Computed values

## beta-Si3N4 (0001) with 6.0 OH and 6.0 NH groups per nm², HfCl4 adsorbed on a full inhibitor layer of bis(dimethylamino)dimethylsilane (bound by SiMe2(NMe2)2 + H* → SiC4H12N* + C2H7N; 2.0 per nm²), less one molecule per cell,, 1.50 nm² cell
r2SCAN+rVV10 results
remark: not checked against measurements; includes a rearrangement of the surface; the slab has a lower form
molecular adsorption energy, E(surface + molecule) − E(surface) − E(molecule): -1.65 eV